Calculated properties

According to r2SCAN+rVV10, hexagonal ArCl3Zr (P63/mmc) has a net magnetic moment of 0.0 μB per atom.
At the GGA-PBE level, Zr3Pd (P4/mmm) shows a net magnetic moment of 0.0 μB per atom.
At the r²SCAN level, hexagonal indium monosulfide (InS) (P63/mmc) shows a net magnetic moment of 0.0 μB per atom.
According to r²SCAN, tetragonal Cd2Mg6Sr (P4/mmm) has a net magnetic moment of 0.0 μB per atom.
According to r²SCAN, orthorhombic CuP3Si4 (Amm2) has a net magnetic moment of 0.0 μB per atom.
At the r²SCAN level, orthorhombic lead sulfate (PbSO4) (Cmcm) shows a net magnetic moment of 0.0 μB per atom.
According to r2SCAN+rVV10, monoclinic ClF2Li (C2/m) has a net magnetic moment of 0.0 μB per atom.
According to r2SCAN+rVV10, Ba3GeBr2 (P-3m1) has a net magnetic moment of 0.0 μB per atom.